DFT results

formula, symmetry, case, method, electronic DOS in a window of about ±0.4 eV centered on the Fermi energy [states/eV per atom]
Ag3 Cu1 La2 Sn4, "P4̄m2, no. 115", "V_Sn⁰ (site 3 of 3), 30-atom host supercell", DFT (PBEsol), 0.455
Al2 As5 B4 Sb1, "Cm, no. 8", -, r2SCAN meta-GGA, 0.117